Calculated properties

compound & system & functional & remark & ground-state q_Bader(Al) [e] & Bader charge on Al in the core-hole state, including the charge of the hole [e] \\
\hline
bare RuAl (110) substrate & surface Al atom (bonded to 6 Ru and 4 Al, and to Cl of the adsorbate; level with the adsorbate-free surface's top heavy atom) beside reacted AlMeCl2 (split into CH3AlCl (on Ru) and Cl (on Al and Ru)), coverage = 1.00/nm2 & r2SCAN on r2SCAN+rVV10 geometries & other products may be lower & 1.93 & 0.51 \\